Computed values

third intermediate in the aqueous cleavage of the Si-O bond of Si(OSiH3)2(OH)-OH (a cluster model of SiO2) by F⁻ with NH4⁺, 3 further explicit waters, etchant at 1 mol/L, its parts already together, associative path; at this point: adduct / ωB97M-V/SMD//B3LYP-D4 / WBI(Si–O_leaving) 0.38 / IAO partial charge of the central Si 1.90 e / IAO charge on the leaving O -0.71 e / WBI of the newly formed Si–F bond 0.50
second intermediate in Si–O bond cleavage of Si(OH)2F-OSi(OH)3 (SiO2 cluster model) by H3PO4 in water, 6 further explicit waters, etchant at 1 mol/L, associative path; at this point: adduct / ωB97M-V/SMD//B3LYP-D4 / WBI(Si–O_leaving) 0.33 / IAO partial charge of the central Si 1.93 e / IAO charge on the leaving O -0.87 e
second intermediate in the aqueous cleavage of the Si-O bond of SiF3-OHf(OH)3 (a cluster model of a silicate of Hf) by water, 3 further explicit waters, in pure water, associative path; at this point: adduct / ωB97M-V/SMD//B3LYP-D4 / WBI(Si–O_leaving) 0.62 / IAO partial charge of the central Si 2.01 e / IAO charge on the leaving O -0.83 e
the first transition state in the aqueous cleavage of the Si-O bond of SiF-O at a corner of the prism Si6O9, on the edge between its two triangles, whose other corners bear H (a cluster model of SiO2) by OH⁻, 3 further explicit waters, etchant at 1 mol/L, associative path; at this point: Si-O forms and H transfer / ωB97M-V/SMD//B3LYP-D4 / WBI(Si–O_leaving) 0.72 / IAO partial charge of the central Si 1.98 e / IAO charge on the leaving O -1.00 e / Wiberg bond index of the forming Si–O bond 0.12
third intermediate in the aqueous cleavage of the Si-O bond of SiF3-OSn(OH)3 (a cluster model of a silicate of Sn) by HF, 3 further explicit waters, etchant at 1 mol/L, associative path; at this point: adduct / ωB97M-V/SMD//B3LYP-D4 / WBI(Si–O_leaving) 0.47 / IAO partial charge of the central Si 1.99 e / IAO charge on the leaving O -0.84 e
the second intermediate in the aqueous cleavage of the Si-O bond of Si(OH)F2-OSiH3 (a cluster model of SiO2) by acid hydrolysis with H3O⁺, 6 further explicit waters, etchant at 1 mol/L, associative path; at this point: adduct / ωB97M-V/SMD//B3LYP-D4 / WBI(Si–O_leaving) 0.69 / IAO partial charge of the central Si 1.95 e / IAO charge on the leaving O -1.02 e
second transition state in the aqueous cleavage of the Si-O bond of Si(NH2)2(OH)-OSiH3 (a cluster model of silicon oxynitride) by H2F3⁻, 3 further explicit waters, etchant at 1 mol/L, associative path; at this point: H transfer / ωB97M-V/SMD//B3LYP-D4 / WBI(Si–O_leaving) 0.69 / IAO partial charge of the central Si 1.88 e / IAO charge on the leaving O -1.02 e
first transition state in the aqueous cleavage of the Si-O bond of Si(OH)3-OTi(OH)3 (a cluster model of a silicate of Ti) by HF with H3O⁺, 3 further explicit waters, etchant at 1 mol/L, its parts already together, associative path; at this point: Si-F forms and H transfer / ωB97M-V/SMD//B3LYP-D4 / WBI(Si–O_leaving) 0.67 / IAO partial charge of the central Si 1.91 e / IAO charge on the leaving O -0.78 e / Wiberg bond index of the forming Si–F bond 0.21
second transition state in the aqueous cleavage of the Si-O bond of Si(OH)2-O in the ring Si(OH)2O(SiH2O) (a cluster model of strained SiO2) by HO2⁻ (keeping its O-O bond), 3 further explicit waters, etchant at 1 mol/L, associative path; at this point: Si-O breaks / ωB97M-V/SMD//B3LYP-D4 / WBI(Si–O_leaving) 0.29 / IAO partial charge of the central Si 1.86 e / IAO charge on the leaving O -1.07 e
the first transition state in the aqueous cleavage of the Si-O bond of Si(OH)2-O in the ring Si(OH)2O(SiH2O)3 (a cluster model of SiO2) by HO2⁻ (keeping its O-O bond), 3 further explicit waters, etchant at 1 mol/L, associative path; at this point: Si-O forms / ωB97M-V/SMD//B3LYP-D4 / WBI(Si–O_leaving) 0.62 / IAO partial charge of the central Si 1.88 e / IAO charge on the leaving O -1.03 e / Wiberg bond index of the forming Si–O bond 0.22
the third transition state in the aqueous cleavage of the Si-O bond of SiF3-OSiH3 (a cluster model of SiO2) by HF, 4 further explicit waters, etchant at 1 mol/L, associative path; at this point: H transfer / ωB97M-V/SMD//B3LYP-D4 / WBI(Si–O_leaving) 0.46 / IAO partial charge of the central Si 1.99 e / IAO charge on the leaving O -0.91 e
second transition state in the aqueous cleavage of the Si-O bond of Si(CH3)2(OH)-OSiH3 (a cluster model of a low-k organosilicate) by water (helped by NH3), 3 further explicit waters, etchant at 1 mol/L, associative path; at this point: Si-O breaks / ωB97M-V/SMD//B3LYP-D4 / WBI(Si–O_leaving) 0.26 / IAO partial charge of the central Si 1.67 e / IAO charge on the leaving O -1.04 e
intermediate in the aqueous cleavage of the Si-O bond of Si(OH)3-OH by OH⁻, no further explicit waters, etchant at 1 mol/L, associative path; at this point: adduct / ωB97M-V/SMD//B3LYP-D4 / WBI(Si–O_leaving) 0.66 / IAO partial charge of the central Si 1.87 e / IAO charge on the leaving O -0.94 e
the first intermediate in the aqueous cleavage of the Si-O bond of SiF-O at a corner of the cube Si8O12, whose other corners bear H (a cluster model of SiO2) by HF, 3 further explicit waters, etchant at 1 mol/L, associative path; at this point: adduct / ωB97M-V/SMD//B3LYP-D4 / WBI(Si–O_leaving) 0.66 / IAO partial charge of the central Si 1.97 e / IAO charge on the leaving O -1.01 e
2nd TS of Si-O scission in SiO2 wet etching (etchant H3PO4, water solvent, cluster model Si(OH)3-OSiH3), 2 further explicit waters, etchant at 1 mol/L, associative path; at this point: H transfer / ωB97M-V/SMD//B3LYP-D4 / WBI(Si–O_leaving) 0.45 / IAO partial charge of the central Si 1.87 e / IAO charge on the leaving O -0.90 e
TS1 structure for attack of H3PO4 on SiF3-OSiH3 (a molecular model of SiO2) leading to Si–O cleavage in water, 4 further explicit waters, etchant at 1 mol/L, associative path; at this point: Si-O forms / ωB97M-V/SMD//B3LYP-D4 / WBI(Si–O_leaving) 0.77 / IAO partial charge of the central Si 2.06 e / IAO charge on the leaving O -1.01 e / Wiberg bond index of the forming Si–O bond 0.22
Si(OSiH3)F2-OSiH3 (SiO2 cluster model) + H2O at TS1 of aqueous Si-O bond cleavage, 2 further explicit waters, in pure water, associative path; at this point: Si-O forms / ωB97M-V/SMD//B3LYP-D4 / WBI(Si–O_leaving) 0.73 / IAO partial charge of the central Si 2.01 e / IAO charge on the leaving O -1.01 e / Wiberg bond index of the forming Si–O bond 0.21
the first intermediate in the aqueous cleavage of the Si-O bond of Si(OH)3-OH by H2PO4⁻, 3 further explicit waters, etchant at 1 mol/L, associative path; at this point: adduct / ωB97M-V/SMD//B3LYP-D4 / WBI(Si–O_leaving) 0.65 / IAO partial charge of the central Si 1.87 e / IAO charge on the leaving O -0.89 e